## (112̄0)-oriented ordered Na₀.₅Li₀.₅O surface (P6₃/mmc), 8.2 Å thick
HISS results
theoretical smallest direct gap: 4.603 eV